We ran r2SCAN+rVV10 on a free-standing (101) film of 6 cation layers cut from tetragonal (P42/nmc) ZrO2 (indexed on a 3.6 × 3.6 × 5.2 Å cell, 1×2 cell, bare, doped with 1 Si for Zr per 91 Å² cell, dopants in the middle layers) (remark: not checked against measurements) and found that its mean CN_eff(Si) is 4.0, its average nearest-neighbor bond length of Si is 1.682 angstrom, its mean Si Bader charge is 3.20 e and its avg. bond-vector change (far from dopants) is 0.06 angstrom.